Calculated properties

trigonal RbCdYF₆ (No. 149)
functional: TM
remark: doubtful: it includes the strain energy of another functional's geometry
energy of formation: -3.19 eV per atom